DFT results

At the B2GP-PLYP-D3(BJ)//ωB97X-D3(BJ) level, gaseous MoCp2(OH)⁺ (singlet, cation of: bis(cyclopentadienyl)(hydroxo)molybdenum) shows an electronic energy of the triplet state with respect to the singlet state of 0.54 eV. According to r²SCAN-D4//ωB97X-D3(BJ), gaseous IrHF3⁺ (singlet, cation of: trifluorohydridoiridium) has an electronic energy of the triplet state with respect to the singlet state of 0.31 eV. According to B2GP-PLYP-D3(BJ)//ωB97X-D3(BJ), gaseous RuF(CO)2⁺ (singlet, cation of: dicarbonylfluororuthenium) (remark: a ground state's spin is unsure) has an electronic energy of the triplet state with respect to the singlet state of 0.13 eV. At the B2GP-PLYP-D3(BJ)//ωB97X-D3(BJ) level, gaseous Co(NO) (name: nitrosylcobalt) (remark: the triplet is spin-contaminated, so the true gap may differ much; a ground state's spin is unsure; lacks the spin-orbit correction) shows an electronic energy of the triplet state with respect to the singlet state of -0.36 eV. At the PBE0-D3(BJ)//ωB97X-D3(BJ) level, gaseous LaCp (name: (cyclopentadienyl)lanthanum) (remark: a ground state's spin is unsure) shows an electronic energy of the triplet state with respect to the singlet state of -0.05 eV. According to B2GP-PLYP-D3(BJ)//ωB97X-D3(BJ), gaseous TaF2Cl2⁻ (singlet, anion of: dichlorodifluorotantalum) has an electronic energy of the triplet state with respect to the singlet state of 0.29 eV. According to ωB97M-V//ωB97X-D3(BJ), gaseous Mo(PhEt)(CO)2 (name: dicarbonyl(ethylbenzene)molybdenum) has an electronic energy of the triplet state with respect to the singlet state of 0.38 eV. According to B2GP-PLYP-D3(BJ)//ωB97X-D3(BJ), gaseous RhBr4⁺ (singlet, cation of: rhodium tetrabromide) has an electronic energy of the triplet state with respect to the singlet state of 1.38 eV and an electronic energy of the S = 2 state with respect to the S = 0 state of 1.40 eV. According to B2GP-PLYP-D3(BJ)//ωB97X-D3(BJ), gaseous Cu(NH2)(acac)⁺ (singlet, cation of: (acetylacetonato)(amido)copper) (remark: a ground state's spin is unsure) has an electronic energy of the triplet state with respect to the singlet state of 0.28 eV. At the B2GP-PLYP-D3(BJ)//ωB97X-D3(BJ) level, gaseous Ta(NEt2)3 (name: tris(diethylamido)tantalum) shows an electronic energy of the triplet state with respect to the singlet state of 0.38 eV. According to r²SCAN-D4//ωB97X-D3(BJ), gaseous Pd(O2CH)⁻ (singlet, rearranged, anion of: (formato)palladium) has an electronic energy of the triplet state with respect to the singlet state of 0.42 eV. According to ωB97M-V//ωB97X-D3(BJ), gaseous Rh(OAc)2⁻ (singlet, anion of: bis(acetato)rhodium) has an electronic energy of the triplet state with respect to the singlet state of 0.32 eV.